When HfSi3O8 (space group Fmm2) is calculated with DFT-PBEsol, the min. optical phonon freq. at Γ (imag. as negative) is -56.73 cm-1, the ε∞ (isotropic average) is 2.138 and the mean long-wavelength refractive index is 1.462.